Calculated properties

BiSbTe3 in R3m, sheet, 3 layers by PBE0@PBE -> calculated electronic band gap 0.96 eV